Q: What does DD-r2SCAN give for As on Si's site next to interstitial H in 4H-SiC (P63mc) (on the quasi-cubic site of Si, net spin 1 μB at charge +1 and 0 μB at charge 0, in a metastable form at charge +1) (remark: one charge is never the lowest (negative U); such barriers missed their lab check, and real ones can be far lower)?
A: The classical electron trapping barrier from configuration-coordinate potential energy curves, defect charge +1 before capture is 1.83 eV, the activation barrier for capture of an electron at charge +1, Marcus model is 1.84 eV, the classical barrier for hole capture at charge state 0 (configuration-coordinate diagram) is 0.03 eV and the hole capture barrier from Marcus theory (initial charge state 0) is 0.01 eV.

Task: estimate the HSE06 on r2SCAN+rVV10 geometries result for polar o-HfO2 with 6.25% of the cations replaced by Y and 1.56% of the O sites left vacant as compensation ((111) film at +2% biaxial strain, one quasi-random Hf30Y2O63 cell, uniform polarization reversal with the polar and spacer layers swapping roles) (remark: not checked against measurements; may be too low, as this method's own top may lie elsewhere; another path to the same state is lower).
Answer: ferroelectric switching energy barrier 40.3 meV per formula unit

Q: What does DFT (r2SCAN) give for La migration by the vacancy mechanism in Nb2N (P-31m) (on Nb's site, paired with a vacancy of Nb) (remark: not checked against measurements; activation energies built on it missed their lab check)?
A: The migration energy in the (001) plane is 3.93 eV, the upper bound on the barrier to 3D long-range migration, Em is 4.24 eV and the peak energy of the highest impurity–vacancy exchange step, measured from the most strongly bound impurity–vacancy pair is 3.93 eV.

Task: estimate the DFT (r2SCAN) result for a Zn atom (with a share of the trapped electrons; neighbours O at 1.87 and 2.02 Å; nearest metal Zn at 2.44 Å; 3.09 Å from the defect) at interstitial H (charge -1; as a hydroxyl; nearest metals Zn at 2.4 Å, Zn at 2.5 Å, Zn at 2.5 Å, Zn at 2.8 Å and Zn at 3.1 Å) in amorphous ternary oxide containing gallium and zinc in a mole ratio of 1 to 5 (remark: a learned potential made the glass; it may ionize in a larger cell; metals trap two of the electrons, and in HSE06 such forms are almost never as stable as charge +1).
Answer: increase in s-electron count within the atomic sphere relative to the same atom without the defect 0.11

Task: estimate the DFT (r2SCAN) result for an H atom (of a hydroxyl; nearest O at 0.968 and 2.15 Å; its O has Ga at 1.90 Å (which has 3 O), Ga at 1.97 Å (5 O)) at interstitial H (charge -1; as a hydroxyl; nearest metals Ga at 2.4 Å, Ga at 2.5 Å, Zn at 2.8 Å, Ga at 2.9 Å and Ga at 3.0 Å) in amorphous ternary oxide containing gallium and zinc in a mole ratio of 5 to 1 (remark: such values missed their lab check, which had only other elements; a learned potential made the glass; metals trap two of the electrons; includes a lasting rearrangement of the glass).
Answer: ²H C_Q 0.287 MHz and EFG asymmetry parameter η 0.05

Q: What does harmonic transition-state theory on optB88-vdW//rev-vdW-DF2 give for decomposition of adsorbed CHCHCC to adsorbed CHCC and adsorbed CH on Si/Ti-terminated Ti5Si3(0001) (remark: the same calculation in rev-vdW-DF2 missed its lab check on barriers; the program warned about an electronic state; a much lower path may exist)?
A: The base-10 logarithm of the forward reaction rate constant in s⁻¹ at 200 °C is -3.9, the base-10 logarithm of the forward reaction rate constant in s⁻¹ at 300 °C is -0.9, the base-10 logarithm of the forward reaction rate constant in s⁻¹ at 400 °C is 1.2 and the log10 of the reverse reaction rate per site in s⁻¹ at unit coverages and 300 °C is -8.4.

Q: What does r2SCAN on r2SCAN+rVV10 geometries give for a C atom (bonded to 3 H and C; one of 2 alike) of intact adsorbed iPrOH on clean Ta(110) (coverage 0.81 per nm²) (remark: at best metastable, as a reacted form is lower)?
A: The net Bader charge of the carbon atom in the ground state is -0.01 e, the Bader charge of C with the core hole (hole charge included) is -1.16 e and the number of electrons gained by the adsorbate on core-hole formation from Bader analysis, which overestimates the charge transfer is 0.37.

Q: What does optB86b-vdW on r2SCAN geometries give for Sn on C's site in V2AlC (P63/mmc) (remark: not checked against measurements)?
A: The heat of solution of tin (references: bulk Sn, diamond-phase carbon) is 8.61 eV.

Q: What does HSE06-D3(BJ)//r2SCAN+rVV10 give for the ligand transfer O* + CF4 → O-CF3* + F*, which hands F to a top Al atom (originally bonded to 3 O) on bare a-Al2O3 (1.11 nm² cell) (remark: not checked against measurements; one patch of a glass that a learned potential made)?
A: The ΔE_ads before reaction (negative if bound) is -0.21 eV and the ΔE_rxn (separated reactants → product) is -2.33 eV.

Q: What does DFT (r2SCAN) give for an H atom (neighbours Ga at 1.55 Å (which has 3 O); nearest O at 2.40 and 2.58 Å) at an O vacancy holding one H (charge 0; as H on metal; the missing O was bonded to 2 Ga and 1 Zn; nearest metals Ga at 1.7 Å, Zn at 2.0 Å, Ga at 2.3 Å, Zn at 3.2 Å and Ga at 3.3 Å) in a-InGaZnO (In:Ga:Zn = 1:3:6) (remark: not checked against measurements; a learned potential made the glass; this form is never the stable one in HSE06)?
A: The Fermi contact term of the ¹H hyperfine interaction is 3.6 MHz, the ¹H A-tensor principal value (smallest by absolute value) is 2.5 MHz, the ¹H hyperfine coupling tensor principal component (intermediate in magnitude) is 2.7 MHz and the A_max(¹H) (hyperfine principal value of largest magnitude) is 5.6 MHz.

Q: What does r2SCAN+rVV10//rev-vdW-DF2 give for the dissociation of adsorbed HCOOH into adsorbed COOH and H on Rh(211) with 1.7 preadsorbed Cp ligands per nm² (1.78 nm² cell) (remark: the same calculation in rev-vdW-DF2 missed its lab check on clean surfaces' barriers; the barrier may be too high, as the path starts above the reactants' lowest state; the layer rearranges into a higher form than its reference, and a lower one may exist; the search may have missed a lower arrangement of the layer; the saddle is mainly another motion than the bond's breaking; the slab's lower magnetic state isn't used; the clean surface's cell may differ in width)?
A: The change in transition-state energy from the clean surface, with both energies relative to the gas is 0.27 eV.

Q: What does r2SCAN-D4//ωB97X-D3(BJ) give for the association complex formed by WO(C2H5)F3 and Zn(C2H5)2 in the gas phase before they exchange ligands to yield WO(C2H5)2F2 and Zn(C2H5)F (singlet) (remark: not checked against measurements)?
A: The ΔH(298 K) relative to separated reactants is -20.7 kJ/mol.